* rock-salt LaSb (Fm3̄m, #225), v(La)× center, 32-atom cell: r2SCAN average DOS within approximately ±0.4 eV of the Fermi level 0.401 states/eV per atom
* WZnAl2 (I-4m2), Zr substituting for W, 1 in 9: vdW-DF3-opt1 average DOS within approximately ±0.4 eV of the Fermi level 0.260 states/eV per atom